First-principles data

compound; space group; system; method; remark; result
amorphous-phase La2Si2O7; -; one triplet O2 molecule, static geometry at the minimum-energy site of one simulation cell, centre 1.63 Å from the closest atom of the guest-free glass, closest contact O···O = 2.64 Å; r²SCAN+rVV10; "a learned potential made the glass; bonds of the glass change; the search can miss sites where the gas takes an electron or reacts"; "Bader charge of the molecule -0.14 e; share of the free molecule's spin that stays on it 0.93; bond length in the molecule 1.235 Å; largest displacement of an atom of the glass 1.75 Å; strain energy of the glass 0.63 eV; strain energy that stays once the gas is removed 0.36 eV"
β-Si3N4(10-10) with 4.5 NH2 and 4.5 NH per nm²; -; "etch step (*N)SiF3 + H2O(g) → *NH + SiF3(OH)(g) (H2O breaking the last Si-N back bond; once the site has reacted with 2 HF; the site also has a dative bond to *NH2), 1.32 nm² cell"; HSE06-D3(BJ)//r²SCAN+rVV10; not checked against measurements; "adsorption energy before reaction (negative if bound) -0.63 eV; reaction energy (from the separated reactants to the separated products) 0.07 eV"
rutile-type TiO2 with 1 Ga and 1 V substituted on the Ti sublattice per 16-formula-unit cell; -; lowest-energy configuration found, relaxed at zero stress, space group Cm, ideal rutile axes a ≤ b, single domain, clamped, 0 K; DFT-LDA; "the same calculation in r2SCAN+rVV10 missed its lab check; the cell is polar, so this may be a frozen ferroelectric's response; undoped rutile TiO2 comes out much too soft"; "permittivity between fields of ±1 MV/cm (along c) 162; polarization induced by 1 MV/cm (along c, in the stiffer sense) 14.04 μC/cm²; energy density stored at 1 MV/cm (along c, in the stiffer sense) 6.71 J/cm³; polarization induced by 1 MV/cm (along c, in the softer sense) 14.43 μC/cm²; energy density stored at 1 MV/cm (along c, in the softer sense) 7.06 J/cm³"
hydroxylated α-cristobalite SiO2(101) (single silanols, 4.9 OH/nm²); -; "band of the wag of NH2 bonded to N (mixed with the antisymmetric Mo-Cl stretch of Cl bonded to Mo; skeletal bend at Mo bonded to three Cl, N and O; one mode per cell) at the reacting site after the step O-MoCl4* + N2H4 → O-MoCl3(NHNH2)* + HCl (earlier: MoCl5 binds at O-H and loses Cl as HCl), 1.6 nm² per periodic cell"; DFT (PBEsol); "not checked against measurements; the product may have lower forms"; infrared intensity (per cell, field normal to the surface) 11 km/mol
pristine Ir(111); -; "surface Ir atom (bonded to 9 Ir, and to 2 C of the adsorbate; 0.2 Å above the adsorbate-free surface's top heavy atom; one of 2 alike) beside the adsorbed product of the step Ru(EtCp)2 → Ru(EtCp)* + EtCp*, surface concentration Γ = 0.98 nm⁻²"; PBEsol ΔSCF on r²SCAN+rVV10 geometries; "its lab check passed, but had no case like this; the product may have lower forms"; "core-level Ir 4f7/2 binding energy (from the Fermi level, calibrated to one measured line) 60.61 eV; core-level Ir 4f7/2 binding-energy shift (relative to the substrate's own line) -0.19 eV"
amorphous In-Ga-Zn oxide (In:Ga:Zn = 3:1:1); -; "Zn atom (bonded to 4 O; 3.73 Å from the defect) at an O vacancy with one H 3.9 Å away (charge -1; as H on metal; the missing O was bonded to 2 In and 1 Zn; the metals nearest to the vacant site are Ga at 1.1 Å, Zn at 1.8 Å, Zn at 2.0 Å, In at 3.3 Å and Zn at 3.4 Å)"; r2SCAN meta-GGA; "not checked against measurements; a learned potential made the glass; it may ionize in a larger cell; metals trap two of the electrons, and in HSE06 such forms are almost never as stable as charge +1; without the cell's charged background, about 0.2 eV higher per unit of positive charge; with the core hole its sign may differ"; "initial-state Zn 1s binding-energy shift (relative to its element's mean in the defect-free film) -0.26 eV; initial-state Zn 1s binding-energy shift (relative to the same atom without the defect) -0.24 eV"
cyclo[CH2CH2CH2CHCHCH] adsorbed on Al/Ru-terminated RuAl(110); -; -; rev-vdW-DF2; -; "net Bader charge on the adsorbate -0.41 e; work function change on adsorption (one adsorbate per 1.01 nm²) -0.79 eV; highest harmonic wavenumber of the adsorbate 3014 cm-1"
hexagonal Pd2Si; P-62m, no. 189; vacancy-mediated yttrium diffusion, substitutional on the Pd site, paired with V_Pd; PBEsol on r²SCAN geometries; the same calculation in r2SCAN missed its lab check; activation energy of diffusion at a fixed vacancy concentration 1.20 eV
decomposition of surface-bound Ni(PF3) to Ni* and PF3* on Al-terminated Ni2Al3 (10-11); -; -; harmonic transition-state theory on r²SCAN+rVV10//rev-vdW-DF2; "the same calculation in rev-vdW-DF2 missed its lab check on barriers; an adsorbate has partly split; the barrier may be too low, as DFT didn't follow the whole path; an earlier saddle may be higher"; log10 of the backward rate constant in s⁻¹ (300 °C, per site at unit coverages) 3.6
cation-codoped polar orthorhombic HfO2 containing Al (6.25% of cation sites) and V (6.25% of cation sites); -; zero pressure, one Hf28Al2V2O64 SQS; HSE06 on r²SCAN+rVV10 geometries; not checked against measurements; calculated band gap (counting any defect levels) 3.34 eV
monoclinic ZrO2; P21/c; Cl on O's site next to La on Zr's site, in its lowest form at each charge; HSE06 hybrid DFT; not checked against measurements; "change in formation energy at a hydrostatic volume change of -1.5% (charge 0) 286 meV; change in formation energy at a hydrostatic volume change of +1.5% (charge 0) -328 meV; change in formation energy at -2% biaxial strain in the (001) plane (charge 0) 995 meV; change in formation energy at +2% biaxial strain in the (001) plane (charge 0) -894 meV; change in formation energy at -1% strain under uniaxial stress along [100] (charge 0) 67 meV; change in formation energy at +1% strain under uniaxial stress along [100] (charge 0) -83 meV"
hydroxylated (0001) surface of α-Al2O3 with a bridging OH density of 15.3 nm⁻²; -; "C atom (in a molecule with no bond to the surface; bonded to H, 2 C and Ru; one of 8 alike) of intact adsorbed Ru(EtCp)2, surface concentration Γ = 0.73 nm⁻²"; PBEsol ΔSCF on r²SCAN+rVV10 geometries; not checked against measurements; core-level C 1s binding-energy shift (relative to C bonded to H, 2 C and Ru in gaseous Ru(EtCp)2, a mean over 8 such atoms) -0.97 eV
aqueous [VO2(C2H4O2)2(H2O)2]⁺; -; "octahedral, singlet, ligand bound by 2 carboxyl O, protonated at carboxyl O ×2; ligand, in any protonation state: acetate"; B3LYP-D4/C-PCM with 12 explicit outer waters; -; "mean bond length from V to the ligand's carboxyl O 2.330 Å; mean bond length from V to oxo 1.615 Å; mean bond length from V to water 1.979 Å; number of hydrogen bonds donated to the outer waters 4; number of hydrogen bonds accepted from the outer waters 3"
B in a subsurface interstitial site below the Ni-terminated (100) face of Ni2Si in the δ phase; -; in the b < a < c setting, B surface density 1.9 atoms/nm², most stable site in the first 2.15 Å below the surface; rev-vdW-DF2; -; "height of B above the clean surface's top atoms -1.71 Å; distance from B to the nearest Ni 2.08 Å; distance from B to the nearest Si 2.18 Å; Bader charge of B -0.25 e"
P diffusion along the (21-31) twin boundary in hcp Ru; -; -; DFT (PBEsol); the same calculation in r2SCAN missed its lab check; "activation energy including any defect formation (along [-12-1-3]) 1.59 eV; activation energy including any defect formation (in the plane, perpendicular to [-12-1-3]) 2.29 eV"
wurtzite AlN; P63mc; Sc on Al's site next to interstitial H, in its lowest form at each charge; HSE06 hybrid DFT; not checked against measurements; "lowest principal value of the elastic dipole (positive if it expands the crystal) (charge -1, Fermi level at the valence band top) 8.2 eV; middle principal value of the elastic dipole (positive if it expands the crystal) (charge -1, Fermi level at the valence band top) 16.3 eV; highest principal value of the elastic dipole (positive if it expands the crystal) (charge -1, Fermi level at the valence band top) 19.1 eV"
amorphous In-Ga-Zn-O (In:Ga:Zn = 3:2:1); -; "In atom (bonded to 6 O; 3.64 Å from the defect) at an O vacancy (charge 0; the missing O was bonded to 3 In and 1 Ga; nearest metals Ga at 1.6 Å, In at 2.0 Å, In at 2.6 Å, In at 2.6 Å and In at 3.6 Å)"; r2SCAN meta-GGA; "such values missed their lab check, which had only other elements; a learned potential made the glass"; "quadrupole coupling C_Q of ¹¹⁵In -179 MHz; field-gradient asymmetry η 0.53"
amorphous In-Zn-O with In:Zn = 1:5; -; "O atom (neighbours Zn at 1.94 Å (which has 4 O), Zn at 1.95 Å (3 O), Zn at 2.02 Å (4 O), Zn at 2.11 Å (4 O); 3.54 Å from the defect) at an O vacancy holding one H (charge -1; as H on metal; the missing O was bonded to 1 In and 3 Zn; nearest metals Zn at 1.9 Å, Zn at 2.0 Å, Zn at 2.1 Å, In at 2.6 Å and Zn at 3.1 Å)"; LAK on r²SCAN geometries; "such values missed their lab check; a learned potential made the glass; metals trap two of the electrons, and in HSE06 such forms are almost never as stable as charge +1"; "quadrupole coupling C_Q of ¹⁷O -1.98 MHz; field-gradient asymmetry η 0.81"
ZrHfO4; Pc, no. 7; aluminum–hydrogen defect pair (Al_Hf–H_i), polar orthorhombic phase, Hf and Zr in alternate (001) planes, charge -1, spin 1/2, about C1 symmetry, nucleus: Hf with 7 O at 2.06 to 2.34 Å, 3.28 Å from the atom with the most spin; r²SCAN on HSE06 geometries; "hardly checked against measurements for such a metal; this charge is never the stable one; the isotropic part lacks core polarization"; "isotropic ¹⁷⁷Hf hyperfine coupling a -16.7 MHz; axial ¹⁷⁷Hf hyperfine coupling b (A∥ = a + 2b) 1.58 MHz"
4H-SiC; P63mc; vacancy of Si next to interstitial O, on the quasi-cubic site of Si, net spin 1 μB at charge -1 and 0 μB at charge -2, in a metastable form at charge -1; HISS; "the same atoms are lower as another defect; such values missed their lab check"; emission width at 0 K (hole capture at charge -2) 0.47 eV
a free-standing (0001) film of 4 cation layers cut from hexagonal (P-3m1) La2O3; -; indexed on a 3.9 × 3.9 × 6.1 Å cell, 2×2 cell, with 1 × (O replaced by 2 F) on each face per 53 Å² cell; r²SCAN+rVV10; "not checked against measurements; it may have no barrier to the lower form; only metastable"; "polar displacement of the cations relative to the anions in the film's middle (in-plane magnitude) 0.029 Å; polar displacement of the cations relative to the anions in the film's middle (out-of-plane magnitude) 0.006 Å"
post-reactive complex for Ta(CH3)2I3 + Al(CH3)3 → Ta(CH3)3I2 + Al(CH3)2I (ligand exchange, gas phase); -; in the singlet electronic state; ωB97X-D3(BJ); -; "Ta-I distance (bond that the reaction breaks) 2.99 Å; Ta-I Mayer bond order (bond that the reaction breaks) 0.57; Al-C distance (bond that the reaction breaks) 3.77 Å; Al-C Mayer bond order (bond that the reaction breaks) 0.00; Ta-C distance (bond that the reaction forms) 2.15 Å; Ta-C Mayer bond order (bond that the reaction forms) 1.17"
Ru(EtCp)2 adsorbed on bare NiSi(010), in the setting Pnma, whose b is the shortest axis; -; coverage 0.44 per nm², intact; r²SCAN+rVV10; "partly dissociated, with a bond stretched by over 18%; the thin slab distorts; the surface is metastable, as it has a lower form"; largest change in C-H bond length on adsorption 0.067 Å
single adatom of Pt at a step of type A (square microfacet) on Os(0001); -; -; transition-state theory on PBEsol with r²SCAN+rVV10's prefactor; the same calculation in r2SCAN+rVV10 missed its lab check on barriers; "rate per path of hopping on the terrace (25 °C) 370000 s⁻¹; rate per path of hopping on the terrace (100 °C) 8.5e+06 s⁻¹; rate per path of hopping on the terrace (250 °C) 3e+08 s⁻¹; rate per path of hopping on the terrace (400 °C) 2.2e+09 s⁻¹"